Simulation summary

Task: estimate the r²SCAN result for Zn4Cd2Mg2AsTe7 (Cm) (far configuration).
Answer: interaction energy of the pair (negative for attraction) -0.039 eV

Task: estimate the r²SCAN result for the (001) face of In2Au3Pd6Sb (Immm) (12.9 Å thick layer).
Answer: surface energy 1.18 J/m2

Q: What does HSE06 give for a (100) film of AlMn (thickness t ≈ 8 Å (ordered-cell indices), Sn substitution at the outermost Al sites) (remark: doubtful)?
A: The work function is 4.34 eV.

Task: estimate the r²SCAN result for the (100) face of Sn3IrLa (I4mm) (9.5 Å thick layer).
Answer: mean distance to the nearest neighbour 2.749 Å, distance between the film's outermost nuclei 7.903 Å and shortest distance between two atoms 2.542 Å

Q: What does PBEsol give for Rh8Ti (I4/mmm)?
A: The elastic constant C33 is 408.0 GPa, the elastic constant C44 is 191.1 GPa, the Poisson's ratio (Hill average) is 0.270, the longitudinal speed of sound in a polycrystal is 6.357 km/s, the transverse speed of sound in a polycrystal is 3.567 km/s and the elastic Debye temperature is 494.8 K.

Q: What does HSE06 give for the (110) surface of Hf3Co2Cu (P4/mmm) (8.9 Å film)?
A: The work function is 3.90 eV.

Task: estimate the r²SCAN+rVV10 result for neutral antisite Fe on the Ir sublattice (Fe_Ir) (next to 2 Fe, 8 Ir and 2 Mo) in Ir6FeMo (P4/mmm) (32-atom simulation cell) (remark: not the ground state).
Answer: density of states within about 0.4 eV of the Fermi level 0.696 states/eV per atom, spin polarisation near the Fermi level 11.33 %, net spin moment of the cell 18.54 μB and largest spin moment on one atom 3.379 μB

Task: estimate the PBEsol result for TaAsO5 (P4/n).
Answer: theoretical band gap 3.51 eV

Q: What does PBEsol+DMFT give for the (10-10) surface of Mn2Ga2Sn (P-3m1) (11.3 Å film)?
A: The largest lasting moment of a d shell in the paramagnet is 3.688 μB and the largest instantaneous moment of a d shell is 3.791 μB.

Q: What does rev-vdW-DF2 give for the (10-11) face of hcp Al (P63/mmc) (19.6 Å thick layer) (remark: doubtful: it includes the strain energy of another functional's geometry)?
A: The surface energy is 0.99 J/m2.
Experimentally, Al (fcc, Fm-3m) has a mean surface energy of 1.1 J/m².

Q: What does r²SCAN give for a Se-on-O substitution (Se_O) (4-fold site) in perovskite TiLaO3 (Pnma) (sublattice concentration 1/24)?
A: The density of states within about 0.4 eV of the Fermi level is 0.475 states/eV per atom.

Task: estimate the PBEsol result for the (001) face of Ag4TeO5 (I4/m) (7.8 Å thick layer) (remark: doubtful: the gap is so narrow that the bands may be crossed or inverted).
Answer: theoretical band gap 0.03 eV

Task: estimate the r²SCAN result for a (110) film of TiNaCs2Cl6 (thickness ≈ 11 Å, Br substituted for the outermost Cl).
Answer: electron affinity 4.42 eV

Task: estimate the r²SCAN result for the (001) surface of Pb5Se4Te (Immm) (10.9 Å film).
Answer: mean distance to the nearest neighbour 2.970 Å, distance between the film's outermost nuclei 8.857 Å and shortest distance between two atoms 2.924 Å

Q: What does r²SCAN give for Ba2CuGe2O7 (P-421m)?
A: The net magnetic moment is 0.08 μB/atom.

Task: estimate the rSCAN result for NiCoSi4 (Pmmn).
Answer: density of states within about 0.4 eV of the Fermi level 0.183 states/eV per atom

Q: What does r²SCAN give for a Ca-on-Mg substitution (Ca_Mg) (site 1 of 2) in VMg3O4 (Cmmm) (sublattice concentration 1/12)?
A: The lattice constant a is 6.063 Å, the lattice constant b is 8.576 Å, the lattice constant c is 3.005 Å, the mean distance from the doped site to its 6 nearest neighbours is 2.206 Å and the change in volume per atom is 3.241 %.

Task: estimate the SCAN+rVV10 result for MoHfN (P3m1).
Answer: density of states within about 0.4 eV of the Fermi level 0.348 states/eV per atom

Q: What does r²SCAN give for the (11-20) face of Al4Ag3 (R-3m) (5.9 Å thick layer) (remark: doubtful: the cells may differ in a second way, such as a distortion that only some of them made, so their differences needn't come from the stated change)?
A: The mean distance to the nearest neighbour is 2.598 Å and the shortest distance between two atoms is 2.576 Å.

Q: What does HSE12s give for In4Cu (C2/m)?
A: The density of states within about 0.4 eV of the Fermi level is 0.346 states/eV per atom.

Task: estimate the r²SCAN result for a P-on-Ge substitution (P_Ge) (site 6 of 7) in ordered Sn0.5Ge0.4375Si0.0625 (P1) (sublattice concentration 1/14).
Answer: lattice constant a 4.321 Å, lattice constant b 7.534 Å, lattice constant c 14.72 Å, mean distance from the doped site to its 4 nearest neighbours 2.539 Å and change in volume per atom -0.181 %

Task: estimate the r²SCAN result for a neutral Si vacancy in MoGeSi (P4/nmm) (24-atom cell).
Answer: mean outward shift of the defect site's first shell of neighbours -0.028 Å and largest shift of a host atom 0.096 Å

Q: What does HISS give for the (11-20) face of MoZnN2 (P63/mmc) (4.3 Å thick layer) (remark: doubtful: it includes the strain energy of another functional's geometry)?
A: The surface energy is 2.71 J/m2.

Q: What does HSE06 give for SnZnCa (Pnma)?
A: The theoretical band gap is 0.00 eV.

Task: estimate the TASK result for the (100) face of MoSrO4 (Cmcm) (7.6 Å thick layer).
Answer: electron affinity 2.49 eV

Q: What does BEEF-vdW give for a Bi-on-Se substitution (Bi_Se) in zinc-blende MgSe (F-43m) (sublattice concentration 1/27)?
A: The net spin moment of the cell is 0.999 μB and the largest spin moment on one atom is 0.309 μB.

Task: estimate the r²SCAN result for La3Al2Sn2 (Immm).
Answer: lattice constant a 4.412 Å, lattice constant b 4.697 Å, lattice constant c 19.85 Å, density 5.716 g/cm³, mean distance to the nearest neighbour 2.941 Å and shortest distance between two atoms 2.523 Å

Task: estimate the r²SCAN result for Mn3Al9Ga (Cm) (close pair).
Answer: density of states within about 0.4 eV of the Fermi level 0.401 states/eV per atom, spin polarisation near the Fermi level -16.79 %, net spin moment of the cell 10.84 μB, largest spin moment on one atom 2.189 μB and interaction energy of the pair (negative for attraction) -0.030 eV

Task: estimate the r²SCAN result for Os substituting for Fe in Ba3RuFe2O9 (P-3m1) (1 in 4).
Answer: density of states within about 0.4 eV of the Fermi level 0.272 states/eV per atom and largest spin moment on one atom 3.961 μB

Task: estimate the PET-OMAD-S (machine-learned potential) result for the (100) face of Y4N3 (I4/mmm) (12.2 Å thick layer).
Answer: surface energy 0.91 J/m2

Q: What does LDA give for a Si-on-Ge substitution (Si_Ge) (site 4 of 6) in Ge3C4 (Cm) (sublattice concentration 1/18)?
A: The density of states within about 0.4 eV of the Fermi level is 0.163 states/eV per atom.

Task: estimate the HSEsol result for a neutral vacant Nb site (Va_Nb) (next to 2 Ge and 12 Nb) in Nb8Ge (Fmmm) (36-atom simulation cell).
Answer: density of states within about 0.4 eV of the Fermi level 0.742 states/eV per atom